r2SCAN+rVV10 predicts that a T-phase (P42/nmc) HfO2 (101) film with 6 layers of metal ions and vacuum on both sides (indexed on a 3.6 × 3.6 × 5.2 Å cell, with 2 H2O taken up on each face, doped with 1 Si for Hf per 45 Å² cell, dopants in the middle layers) (remark: not checked against measurements; sensitive to the arrangement of H) has a mean change on doping in the bond vectors of cation layer 1 (counted from the face with the higher vacuum level before doping) of 0.12 Å, a mean change on doping in the bond vectors of cation layer 2 (counted from the face with the higher vacuum level before doping) of 0.23 Å, a mean change on doping in the bond vectors of cation layer 3 (counted from the face with the higher vacuum level before doping) of 0.29 Å, a mean change on doping in the bond vectors of cation layer 4 (counted from the face with the higher vacuum level before doping) of 0.19 Å, a mean change on doping in the bond vectors of cation layer 5 (counted from the face with the higher vacuum level before doping) of 0.09 Å and a mean change on doping in the bond vectors of cation layer 6 (counted from the face with the higher vacuum level before doping) of 0.05 Å. r2SCAN+rVV10 gives a slab model of the orthorhombic Pca21 HfO2 (001) surface (free-standing, 6 cation layers) (c-axis polarization, (1×2) surface cell, passivated with 2 OH⁻ at the positive polar face and 2 H⁺ at the negative polar face, 1 Nb on Hf sites plus 1 N on O sites in a 52 Å² cell, dopants in the top cation layer at the negative polar face) (remark: not checked against measurements) a mean change on doping in the bond vectors of cation layer 1 (counted from the polarization's positive face) of 0.00 Å, a mean change on doping in the bond vectors of cation layer 2 (counted from the polarization's positive face) of 0.00 Å, a mean change on doping in the bond vectors of cation layer 3 (counted from the polarization's positive face) of 0.00 Å, a mean change on doping in the bond vectors of cation layer 4 (counted from the polarization's positive face) of 0.01 Å, a mean change on doping in the bond vectors of cation layer 5 (counted from the polarization's positive face) of 0.05 Å and a mean change on doping in the bond vectors of cation layer 6 (counted from the polarization's positive face) of 0.11 Å. r2SCAN+rVV10 gives a substrate-free HfO2 film 6 cation layers thick, cut parallel to the (-111) plane of the monoclinic P21/c crystal (bare slab, 2 In_Hf + 1 V_O per 44 Å² cell, In in the 2nd cation layer) (remark: not checked against measurements; includes a move of the O vacancy to the surface) a mean change on doping in the bond vectors of cation layer 1 (counted from the face near the dopants) of 0.82 Å, a mean change on doping in the bond vectors of cation layer 2 (counted from the face near the dopants) of 0.37 Å, a mean change on doping in the bond vectors of cation layer 3 (counted from the face near the dopants) of 0.15 Å, a mean change on doping in the bond vectors of cation layer 4 (counted from the face near the dopants) of 0.07 Å, a mean change on doping in the bond vectors of cation layer 5 (counted from the face near the dopants) of 0.04 Å and a mean change on doping in the bond vectors of cation layer 6 (counted from the face near the dopants) of 0.03 Å. r2SCAN+rVV10 predicts that the 6-cation-layer rutile (P42/mnm) TiO2(110) slab in vacuum (unpassivated slab, 2×1 in-plane supercell, 1 Ge in place of Ti per 38 Å², dopants in the outermost cation plane) (remark: not checked against measurements) has a mean change on doping in the bond vectors of cation layer 1 (counted from the face near the dopants) of 0.04 Å, a mean change on doping in the bond vectors of cation layer 2 (counted from the face near the dopants) of 0.02 Å, a mean change on doping in the bond vectors of cation layer 3 (counted from the face near the dopants) of 0.01 Å, a mean change on doping in the bond vectors of cation layer 4 (counted from the face near the dopants) of 0.00 Å, a mean change on doping in the bond vectors of cation layer 5 (counted from the face near the dopants) of 0.00 Å and a mean change on doping in the bond vectors of cation layer 6 (counted from the face near the dopants) of 0.00 Å. r2SCAN+rVV10 gives a slab model of the orthorhombic Pca21 ZrO2 (001) surface (free-standing, 6 cation layers) (polar axis: c, cell: 1×2 (53 Å²), adsorbates per cell: 2 OH⁻ on the positive face and 2 H⁺ on the negative, doping per cell: 1 Ge_Zr, dopant position: outermost cation layer of the negative face) (remark: not checked against measurements) a mean change on doping in the bond vectors of cation layer 1 (counted from the polarization's positive face) of 0.00 Å, a mean change on doping in the bond vectors of cation layer 2 (counted from the polarization's positive face) of 0.01 Å, a mean change on doping in the bond vectors of cation layer 3 (counted from the polarization's positive face) of 0.02 Å, a mean change on doping in the bond vectors of cation layer 4 (counted from the polarization's positive face) of 0.06 Å, a mean change on doping in the bond vectors of cation layer 5 (counted from the polarization's positive face) of 0.23 Å and a mean change on doping in the bond vectors of cation layer 6 (counted from the polarization's positive face) of 0.44 Å. r2SCAN+rVV10 gives the 6-cation-layer rutile (P42/mnm) SnO2(110) slab in vacuum (2×1 cell, bare, 1 Zn and 1 V_O per 43 Å² cell with Zn substituted for Sn, dopants in the middle layers) (remark: not checked against measurements) a mean change on doping in the bond vectors of cation layer 1 (counted from the surface, mean of both faces) of 0.04 Å, a mean change on doping in the bond vectors of cation layer 2 (counted from the surface, mean of both faces) of 0.06 Å and a mean change on doping in the bond vectors of cation layer 3 (counted from the surface, mean of both faces) of 0.28 Å. r2SCAN+rVV10 gives a substrate-free Hf0.5Zr0.5O2 film 6 cation layers thick, cut parallel to the (-111) plane of the monoclinic P21/c crystal (Mg-doped on Hf sites, 1 Mg and 1 O vacancy per 44 Å² cell, Hf and Zr alternating by plane, bare, dopants in the outermost cation layer) (remark: not checked against measurements) a mean change on doping in the bond vectors of cation layer 1 (counted from the face near the dopants) of 0.44 Å, a mean change on doping in the bond vectors of cation layer 2 (counted from the face near the dopants) of 0.09 Å, a mean change on doping in the bond vectors of cation layer 3 (counted from the face near the dopants) of 0.04 Å, a mean change on doping in the bond vectors of cation layer 4 (counted from the face near the dopants) of 0.02 Å, a mean change on doping in the bond vectors of cation layer 5 (counted from the face near the dopants) of 0.01 Å and a mean change on doping in the bond vectors of cation layer 6 (counted from the face near the dopants) of 0.01 Å. r2SCAN+rVV10 predicts that an unsupported (0001)-oriented slab of 6 cation layers from the P-3m1 hexagonal polymorph of La2O3 (indexed on a 3.9 × 3.9 × 6.1 Å cell, 2×2 cell, bare, doped with 2 N for O and 1 O vacancy per 53 Å² cell, dopants in the second cation layer) (remark: not checked against measurements) has a mean change on doping in the bond vectors of cation layer 1 (counted from the face near the dopants) of 0.71 Å, a mean change on doping in the bond vectors of cation layer 2 (counted from the face near the dopants) of 0.61 Å, a mean change on doping in the bond vectors of cation layer 3 (counted from the face near the dopants) of 0.14 Å, a mean change on doping in the bond vectors of cation layer 4 (counted from the face near the dopants) of 0.05 Å, a mean change on doping in the bond vectors of cation layer 5 (counted from the face near the dopants) of 0.03 Å and a mean change on doping in the bond vectors of cation layer 6 (counted from the face near the dopants) of 0.03 Å. r2SCAN+rVV10 predicts that a free-standing (001) film of 6 cation layers cut from polar orthorhombic (Pca21) Hf0.5Zr0.5O2 (polar axis c, Hf and Zr in alternate planes, 1×2 cell, with 2 × (OH⁻ added on the positive face and H⁺ added on the negative face), doped with 1 Ta for Hf and 1 N for O per 53 Å² cell, dopants in the outermost cation layer at the polarization's positive face) (remark: not checked against measurements; includes a lasting rearrangement of the host) has a mean change on doping in the bond vectors of cation layer 1 (counted from the polarization's positive face) of 0.18 Å, a mean change on doping in the bond vectors of cation layer 2 (counted from the polarization's positive face) of 0.08 Å, a mean change on doping in the bond vectors of cation layer 3 (counted from the polarization's positive face) of 0.04 Å, a mean change on doping in the bond vectors of cation layer 4 (counted from the polarization's positive face) of 0.02 Å, a mean change on doping in the bond vectors of cation layer 5 (counted from the polarization's positive face) of 0.01 Å and a mean change on doping in the bond vectors of cation layer 6 (counted from the polarization's positive face) of 0.00 Å. r2SCAN+rVV10 gives a slab model of the orthorhombic Pca21 ZrO2 (100) surface (free-standing, 6 cation layers) (polar axis: c, supercell: 1×2 (51 Å²), surfaces: bare, defects per supercell: 2 Y_Zr + 1 V_O, dopant position: outermost cation layer) (remark: not checked against measurements; the doped film is only metastable) a mean change on doping in the bond vectors of cation layer 1 (counted from the face near the dopants) of 0.85 Å, a mean change on doping in the bond vectors of cation layer 2 (counted from the face near the dopants) of 0.38 Å, a mean change on doping in the bond vectors of cation layer 3 (counted from the face near the dopants) of 0.13 Å, a mean change on doping in the bond vectors of cation layer 4 (counted from the face near the dopants) of 0.03 Å, a mean change on doping in the bond vectors of cation layer 5 (counted from the face near the dopants) of 0.01 Å and a mean change on doping in the bond vectors of cation layer 6 (counted from the face near the dopants) of 0.01 Å. r2SCAN+rVV10 predicts that a free-standing (-111) film of 6 cation layers cut from monoclinic (P21/c) ZrO2 (bare, doped with 1 Ce for Zr per 44 Å² cell, dopants in the second cation layer) (remark: not checked against measurements) has a mean change on doping in the bond vectors of cation layer 1 (counted from the face near the dopants) of 0.05 Å, a mean change on doping in the bond vectors of cation layer 2 (counted from the face near the dopants) of 0.11 Å, a mean change on doping in the bond vectors of cation layer 3 (counted from the face near the dopants) of 0.03 Å, a mean change on doping in the bond vectors of cation layer 4 (counted from the face near the dopants) of 0.01 Å, a mean change on doping in the bond vectors of cation layer 5 (counted from the face near the dopants) of 0.01 Å and a mean change on doping in the bond vectors of cation layer 6 (counted from the face near the dopants) of 0.00 Å. r2SCAN+rVV10 gives a freestanding (0001)-oriented α-Al2O3 (corundum structure, R-3c) film 7 cation layers thick (bare (2×2) cell, 1 Ga_Al per 78 Å², dopants in the cation layer beneath the outermost one, indexed on a 4.8 × 4.8 × 13.0 Å cell) (remark: not checked against measurements) a mean change on doping in the bond vectors of cation layer 1 (counted from the face near the dopants) of 0.03 Å, a mean change on doping in the bond vectors of cation layer 2 (counted from the face near the dopants) of 0.02 Å, a mean change on doping in the bond vectors of cation layer 3 (counted from the face near the dopants) of 0.01 Å, a mean change on doping in the bond vectors of cation layer 4 (counted from the face near the dopants) of 0.00 Å, a mean change on doping in the bond vectors of cation layer 5 (counted from the face near the dopants) of 0.00 Å and a mean change on doping in the bond vectors of cation layer 6 (counted from the face near the dopants) of 0.00 Å. r2SCAN+rVV10 predicts that an unsupported w-AlN(10-10) film (P6_3mc, 6 cation layers) (p(3×2), clean surfaces, 1 Sc on Al sites per 92 Å², dopants in the central layers) (remark: not checked against measurements) has a mean change on doping in the bond vectors of cation layer 1 (counted from the surface, mean of both faces) of 0.01 Å, a mean change on doping in the bond vectors of cation layer 2 (counted from the surface, mean of both faces) of 0.01 Å and a mean change on doping in the bond vectors of cation layer 3 (counted from the surface, mean of both faces) of 0.04 Å. r2SCAN+rVV10 predicts that a slab model of the orthorhombic Pca21 ZrO2 (010) surface (free-standing, 6 cation layers) (P ∥ c, bare 2×1 slab cell, 2 Gd-for-Zr substitution(s) and 1 O vacancy per 54 Å², dopants mid-film) (remark: not checked against measurements; the doped film is only metastable) has a mean change on doping in the bond vectors of cation layer 1 (counted from the surface, mean of both faces) of 0.17 Å, a mean change on doping in the bond vectors of cation layer 2 (counted from the surface, mean of both faces) of 0.41 Å and a mean change on doping in the bond vectors of cation layer 3 (counted from the surface, mean of both faces) of 0.30 Å. r2SCAN+rVV10 predicts that a free-standing (111) film of 6 cation layers cut from monoclinic (P21/c) ZrO2 (bare, doped with 2 N for O and 1 O vacancy per 49 Å² cell, dopants in the middle layers) (remark: not checked against measurements) has a mean change on doping in the bond vectors of cation layer 1 (counted from the surface, mean of both faces) of 0.04 Å, a mean change on doping in the bond vectors of cation layer 2 (counted from the surface, mean of both faces) of 0.07 Å and a mean change on doping in the bond vectors of cation layer 3 (counted from the surface, mean of both faces) of 0.27 Å. r2SCAN+rVV10 gives a substrate-free Hf0.5Zr0.5O2 film 6 cation layers thick, cut parallel to the (001) plane of the monoclinic P21/c crystal (Hf and Zr on alternating planes, 2×1 lateral cell, bare faces, 1 Ca_Hf + 1 V_O in each 53 Å² cell, dopants in the outermost cation plane of the face that had the lower vacuum level prior to doping) (remark: not checked against measurements) a mean change on doping in the bond vectors of cation layer 1 (counted from the face with the higher vacuum level before doping) of 0.01 Å, a mean change on doping in the bond vectors of cation layer 2 (counted from the face with the higher vacuum level before doping) of 0.01 Å, a mean change on doping in the bond vectors of cation layer 3 (counted from the face with the higher vacuum level before doping) of 0.02 Å, a mean change on doping in the bond vectors of cation layer 4 (counted from the face with the higher vacuum level before doping) of 0.06 Å, a mean change on doping in the bond vectors of cation layer 5 (counted from the face with the higher vacuum level before doping) of 0.17 Å and a mean change on doping in the bond vectors of cation layer 6 (counted from the face with the higher vacuum level before doping) of 0.70 Å. r2SCAN+rVV10 predicts that a free-standing (111) film of 6 cation layers cut from monoclinic (P21/c) Hf0.5Zr0.5O2 (Hf and Zr in alternate planes, bare, doped with 1 Sr for Hf and 1 O vacancy per 49 Å² cell, dopants in the second cation layer) (remark: not checked against measurements) has a mean change on doping in the bond vectors of cation layer 1 (counted from the face near the dopants) of 0.50 Å, a mean change on doping in the bond vectors of cation layer 2 (counted from the face near the dopants) of 0.41 Å, a mean change on doping in the bond vectors of cation layer 3 (counted from the face near the dopants) of 0.11 Å, a mean change on doping in the bond vectors of cation layer 4 (counted from the face near the dopants) of 0.05 Å, a mean change on doping in the bond vectors of cation layer 5 (counted from the face near the dopants) of 0.02 Å and a mean change on doping in the bond vectors of cation layer 6 (counted from the face near the dopants) of 0.01 Å.